amorphous SiO2 with 4.1 OH per 100 Å² of surface, MoOCl4 adsorbed on a full inhibitor layer of trimethoxy(propyl)silane (bound by Si(nPr)(OMe)3 + H* → SiC5H13O2* + CH4O; 2.8 per nm²), less one molecule per cell,, A = 1.45 nm², P = 10 Pa; transition-state theory on r²SCAN+rVV10 (remark: not checked against measurements; one patch of a glass that a learned potential made; the slab has a lower form; with estimated vibrations); log10 of the equilibrium fractional coverage of the molecular (non-dissociated) precursor state at 400 °C, ignoring its reactions -5.7
NH2/NH-terminated amorphous Si3N4 (4.3 NH2/nm², 4.3 NH/nm²), tetrakis(dimethylamido)hafnium adsorbed on a full inhibitor layer of CF3COOH (bound by CF3COOH + NH2* → C2O2F3* + NH3; 3.4 per nm²), less one molecule per cell,, A = 1.16 nm², P = 10 Pa; transition-state theory on ωB97M-V//r²SCAN+rVV10 (remark: not checked against measurements; one patch of a glass that a learned potential made; the slab has a lower form; with estimated vibrations); log10 of the equilibrium fractional coverage of the molecular (non-dissociated) precursor state at 250 °C, ignoring its reactions -7.9
clean W(110), H2O adsorbed on a full inhibitor layer of 3-hexyne (bound by hexyne → C6H9* + ½ H2; 3.4 per nm²), A = 1.48 nm², P = 10 Pa; transition-state theory on optB88-vdW//r²SCAN+rVV10 (remark: r2SCAN+rVV10 missed its lab check on layers' densities and losses); log10 of the equilibrium fractional coverage of the molecular (non-dissociated) precursor state at 250 °C, ignoring its reactions -10.4